Computed values

C54 TiSi<sub>2</sub> [Fddd, #70], ε_[100] = -2.4%, uniaxial | DFT (PBE) | DOS within ~0.2 eV of E<sub>F</sub>: 0.359 states/eV per atom
CuBeAs [P6<sub>3</sub>/mmc, #194] | PET-MAD-S 1.6 (machine-learned potential) | atomic volume: 14 Å^3/atom
GeNbCSn [Pmm2], at 4.5 GPa | DFT (PBEsol) | calculated VBM–CBM gap: 0.0 eV
BAl<sub>2</sub>N<sub>3</sub> [P3m1, #156], external pressure of 9 GPa | DFT (PBEsol) | unit-cell edge length a: 2.901 Å | c-axis lattice parameter: 7.130 Å | density ρ: 3.413 g cm⁻³ | nearest-neighbor distance averaged over all atoms: 1.703 Å | shortest N–neighbor distance in the first coordination shell: 1.509 Å | maximum first-shell N–neighbour separation r<sub>max</sub>: 1.863 Å